| formula | case | functional | remark | optical relative permittivity parallel to a | high-frequency relative permittivity ε∞ in the b direction | optical-frequency dielectric constant for E ∥ c |
|---|---|---|---|---|---|---|
| a (111) superlattice of rock-salt MgO and BeO | 1 and 1 cation planes in turn, stress-free, space group R32, pseudocubic axes a ≤ b ≤ c | DFT-PBEsol | the same calculation in PBEsol on the r2SCAN+rVV10 structure missed its lab check; the rock-salt cell is probably only metastable; the structure is a saddle, not a minimum | 3.42 | 3.42 | 3.42 |
| (Sc, H) co-doped rutile TiO₂ (1 Ti-site Sc and 1 interstitial H in 8 f.u.) | minimum-energy configuration among those examined, no residual stress, sp. gr. P1, rutile parent-cell axes (a ≤ b) | DFT (LDA) | the same calculation in PBEsol on the r2SCAN+rVV10 structure missed its lab check | 6.66 | 6.74 | 7.60 |
| perovskite SrHfO₃ with 2 Sr replaced by Ba in a supercell of 8 formula units | single SQS, zero stress, space group P21/m, pseudocubic axes a ≤ b ≤ c | DFT (LDA) | the same calculation in PBEsol on the r2SCAN+rVV10 structure missed its lab check | 4.52 | 4.53 | 4.57 |
| TiO₂ crystallized in the anatase phase | film with +2% equibiaxial strain in the (001) plane, I41/amd symmetry, undistorted anatase axes ordered a ≤ b | PBEsol on r²SCAN+rVV10 geometries | this method missed its lab check | 6.90 | 6.90 | 6.43 |
| perovskite-phase PbTiO₃ | (001) thin film at a biaxial misfit strain of 0%, Amm2 symmetry, a ≤ b in pseudocubic notation | DFT-PBEsol | the same calculation in PBEsol on the r2SCAN+rVV10 structure missed its lab check | 7.40 | 7.40 | 7.73 |
| perovskite-phase LaYO₃ | SG Pnma, σij = 0, pseudocubic a ≤ b ≤ c | DFT-PBEsol | the same calculation in PBEsol on the r2SCAN+rVV10 structure missed its lab check | 4.74 | 4.74 | 4.48 |
| perovskite CaTiO3 with 1 Al for Ti and 1 Ta for Ti in 8 formula units | lowest arrangement found, stress-free, space group P-1, pseudocubic axes a ≤ b ≤ c | PBEsol on r²SCAN+rVV10 geometries | this method missed its lab check | 5.78 | 5.81 | 5.81 |
| MgO (rock salt) | fully strained (001)-oriented film on TiN, I4/mmm symmetry, pseudocubic axes a ≤ b | PBEsol on r²SCAN+rVV10 geometries | this method missed its lab check; functionals give different space groups | 3.18 | 3.18 | 3.15 |
| perovskite-phase CaHfO₃ | SG Pnma, σij = 0, pseudocubic a ≤ b ≤ c | DFT (LDA) | the same calculation in PBEsol on the r2SCAN+rVV10 structure missed its lab check | 4.42 | 4.50 | 4.50 |
| rock-salt MgO with 5 Be for Mg in 16 formula units | one quasi-random cell, stress-free, space group P1, pseudocubic axes a ≤ b ≤ c | DFT (LDA) | the same calculation in PBEsol on the r2SCAN+rVV10 structure missed its lab check | 3.13 | 3.12 | 3.13 |
| perovskite SrTiO3 with 6 Sn for Ti in 8 formula units | one quasi-random cell, stress-free, space group P21, pseudocubic axes a ≤ b ≤ c | DFT-PBEsol | the same calculation in PBEsol on the r2SCAN+rVV10 structure missed its lab check | 4.70 | 4.72 | 4.62 |
| perovskite SrTiO₃ with 1 Sr replaced by Cd in a supercell of 8 formula units | stress-free, space group C2, pseudocubic axes a ≤ b ≤ c | PBEsol on r²SCAN+rVV10 geometries | this method missed its lab check | 6.27 | 6.27 | 6.52 |
| Zr-substituted Ruddlesden-Popper Sr₂TiO₄ (1 Zr on Ti sites per 4 f.u.) | SG P4/m, stress = 0, ideal RP axes a ≤ b | DFT-PBEsol | the same calculation in PBEsol on the r2SCAN+rVV10 structure missed its lab check | 4.87 | 4.87 | 4.69 |
| perovskite SrTiO3 with 1 Hf for Ti in 4 formula units | (001) film at +3% biaxial strain, space group P2, pseudocubic axes a ≤ b | DFT (LDA) | the same calculation in PBEsol on the r2SCAN+rVV10 structure missed its lab check; for one orientation of the dopants; its symmetry isn't settled | 5.27 | 5.27 | 5.54 |
| perovskite SrSnO3 | (001) film at 0% biaxial strain, space group Pnma, pseudocubic axes a ≤ b | DFT-PBEsol | the same calculation in PBEsol on the r2SCAN+rVV10 structure missed its lab check | 4.49 | 4.48 | 4.49 |
| perovskite SrTiO₃ with 1 Al and 1 Nb both substituting for Ti per 8 formula units | lowest in energy of the configurations tested, no applied stress, space group Pm, referred to pseudocubic axes a ≤ b ≤ c | DFT (LDA) | the same calculation in PBEsol on the r2SCAN+rVV10 structure missed its lab check | 5.85 | 5.85 | 5.95 |
| rutile TiO2 with 4 Ge for Ti in 8 formula units | one quasi-random cell, stress-free, space group Cm, the ideal rutile cell's axes a ≤ b | DFT-PBEsol | the same calculation in PBEsol on the r2SCAN+rVV10 structure missed its lab check | 5.64 | 5.64 | 6.64 |
| perovskite-phase BaTiO₃ with 2 aluminum substituted for titanium and 1 oxygen vacancy for every 8 formula units | lowest-energy configuration found, zero stress, space group P4mm, pseudocubic axes with a ≤ b ≤ c | DFT-PBEsol | the same calculation in PBEsol on the r2SCAN+rVV10 structure missed its lab check | 5.75 | 5.75 | 5.30 |
| perovskite-phase SrTiO₃ | (001) film at +2% biaxial strain, space group Ima2, pseudocubic axes a ≤ b | DFT-PBEsol | the same calculation in PBEsol on the r2SCAN+rVV10 structure missed its lab check | 5.65 | 5.65 | 6.05 |
| (La, Al) co-substituted perovskite SrTiO₃ (1 La on Sr sites and 1 Al on Ti sites per 4 formula units) | lowest arrangement found, (111) film at -2% biaxial strain, space group P1, pseudocubic axes a ≤ b ≤ c | r²SCAN+rVV10 | not checked against measurements; for one orientation of the dopants; from finite fields, so perhaps 2-3% low | 5.04 | 5.16 | 5.11 |
| (Ga, F) co-substituted perovskite SrTiO₃ (1 Ga on Ti sites and 1 F on O sites per 8 formula units) | lowest in energy of the configurations tested, no applied stress, space group Pm, referred to pseudocubic axes a ≤ b ≤ c | DFT (LDA) | the same calculation in PBEsol on the r2SCAN+rVV10 structure missed its lab check | 5.86 | 5.68 | 5.90 |
| perovskite-phase SrZrO₃ | P21/m phase, (001) film, biaxial strain of -2%, a ≤ b in pseudocubic notation | PBEsol on r²SCAN+rVV10 geometries | this method missed its lab check | 4.67 | 4.65 | 4.70 |
| perovskite SrTiO3 with 2 Gd for Sr and 1 Sr vacancy in 8 formula units | lowest arrangement found, stress-free, space group Pmm2, pseudocubic axes a ≤ b ≤ c | DFT-PBEsol | the same calculation in PBEsol on the r2SCAN+rVV10 structure missed its lab check | 6.06 | 6.08 | 5.21 |
| Pb-substituted Ruddlesden-Popper Sr₂TiO₄ (1 Pb on Sr sites per 4 f.u.) | stress-free, space group Cm, the ideal Ruddlesden-Popper cell's axes a ≤ b | PBEsol on r²SCAN+rVV10 geometries | this method missed its lab check | 5.56 | 5.51 | 5.11 |